Formula; Space group; Functional; DOS(EF) [per eV per atom]
Ir2HfIn; I4/mmm; r2SCAN; 0.21
Cu2GaTeS2; Cc; r2SCAN; 0.52
Y4Mg5Sn6; Cmc21; r2SCAN; 0.10
Ba2Ga5Sn3; C2/c; r2SCAN; 0.28